Computed values

With PET-MAD-S 1.6 (machine-learned potential), we obtain for ZrTaB4 (zirconium tantalum boride) (space group P6/mmm) (superlattice with 1/1 periodicity) a volume of 9.7 Å³ per atom.
With HSE06+BSE, we obtain for Al3PO7 (space group R3m) a binding energy of the lowest direct exciton of 0.652 eV and a refractive index at 589 nm with excitons of 1.711.
With LAK, we obtain for SrAl2C2 (strontium aluminum carbide) (space group P-3m1) a hole mass (harmonic mean over directions) of 0.470 m_e.
With MACE-MPA-0 (machine-learned potential), we obtain for Na2CaSiSe4 (space group I-42m) an elastic constant C11 of 42.79 GPa, an elastic constant C12 of 11.92 GPa, an elastic constant C13 of 17.83 GPa, an elastic constant C33 of 75.74 GPa and an elastic constant C44 of -5.18 GPa.
Calculations on Ga2B6N5P3 (space group P3m1) with HSE06 yield a volume of 9.4 Å³ per atom.
With r²SCAN, we obtain for Ga2AlN3 (gallium aluminum nitride) (space group P3m1) (under an applied pressure of 5 GPa) (remark: without LO-TO splitting) a highest zone-center phonon of 790 cm⁻¹.
Calculations on ordered Mg0.4Cd0.2Zn0.4Se (space group R3m) ((0001) in-plane biaxial strain of +0.5%) with GW (G₀W₀@r2SCAN) yield a calculated band gap of 2.42 eV.
With WC, we obtain for InAl2P3 (indium aluminum phosphide) (space group Immm) a density of states within about 0.2 eV of the Fermi level of 0.448 states/eV per atom.